compound; symmetry; method; result; experiment
Hf2ZrGeO8; I-42m; r2SCAN meta-GGA; "density 8.26 g cm⁻³; decomposition energy ΔEd (compound minus competing phases) 11 meV atom⁻¹; cohesive energy 7.04 eV atom⁻¹"; -
icosahedral boron arsenide (B₆As); -; r2SCAN+rVV10; "density 3.61 g cm⁻³; decomposition energy ΔEd (compound minus competing phases) -178 meV atom⁻¹; cohesive energy 6.05 eV atom⁻¹"; density 3.583 g/cm³ (boron carbide type, rhombohedral, 300 K, X-ray)
N₂S₃O₅; P2₁/c; r2SCAN+rVV10; "density 2.44 g cm⁻³; decomposition energy ΔEd (compound minus competing phases) 207 meV atom⁻¹; cohesive energy 3.91 eV atom⁻¹"; -
Rb₆OBr₄; R3̄c; r2SCAN meta-GGA; "density 3.44 g cm⁻³; decomposition energy ΔEd (compound minus competing phases) -14 meV atom⁻¹; cohesive energy 2.91 eV atom⁻¹"; -
Ba₄IrO₆; R3̄c; r2SCAN meta-GGA; "density 7.25 g cm⁻³; decomposition energy ΔEd (compound minus competing phases) -9 meV atom⁻¹; cohesive energy 5.32 eV atom⁻¹"; -
CsCl-type LaZn; -; r2SCAN meta-GGA; "density 6.42 g cm⁻³; decomposition energy ΔEd (compound minus competing phases) -10 meV atom⁻¹; cohesive energy 3.03 eV atom⁻¹; N(EF) 0.98 per eV per atom"; -
Y₅Tl₃; P6₃/mcm; r2SCAN meta-GGA; "density 7.49 g cm⁻³; decomposition energy ΔEd (compound minus competing phases) 10 meV atom⁻¹; cohesive energy 3.82 eV atom⁻¹; N(EF) 1.08 per eV per atom"; -
Al₂BiSb; I4̄2d; r2SCAN+rVV10; "density 5.24 g cm⁻³; decomposition energy ΔEd (compound minus competing phases) 14 meV atom⁻¹; cohesive energy 3.31 eV atom⁻¹"; -
Cd16Zn16Se31S; Imm2; HSEsol; "density 5.55 g cm⁻³; decomposition energy ΔEd (compound minus competing phases) 15 meV atom⁻¹"; -
KPt₂Te₃; R3̄m; r2SCAN+rVV10; "density 7.67 g cm⁻³; decomposition energy ΔEd (compound minus competing phases) -13 meV atom⁻¹; cohesive energy 4.09 eV atom⁻¹"; -
MgRh₃B₂; P6/mmm; r2SCAN meta-GGA; "density 7.86 g cm⁻³; decomposition energy ΔEd (compound minus competing phases) 23 meV atom⁻¹; cohesive energy 5.58 eV atom⁻¹; N(EF) 0.17 per eV per atom"; -
BaAg₃In₃; Pmmn; r2SCAN meta-GGA; "density 7.75 g cm⁻³; decomposition energy ΔEd (compound minus competing phases) 26 meV atom⁻¹; cohesive energy 2.86 eV atom⁻¹; N(EF) 0.36 per eV per atom"; -
Y₆SeO₁₂; R3̄; r2SCAN meta-GGA; "density 5.33 g cm⁻³; cohesive energy 6.47 eV atom⁻¹"; -
Al5As3S3; Pmm2; r2SCAN+rVV10; "density 3.05 g cm⁻³; decomposition energy ΔEd (compound minus competing phases) 35 meV atom⁻¹; cohesive energy 4.24 eV atom⁻¹"; -
L12 HfAl₃; -; r2SCAN meta-GGA; "density 6.43 g cm⁻³; decomposition energy ΔEd (compound minus competing phases) 30 meV atom⁻¹; cohesive energy 4.69 eV atom⁻¹; N(EF) 0.41 per eV per atom"; HfAl3 (I4/mmm): density 6.31 g/cm³ (X-ray)
ZnIn₂GeN₄; Pmn2₁; r2SCAN meta-GGA; "density 6.55 g cm⁻³; cohesive energy 3.84 eV atom⁻¹"; -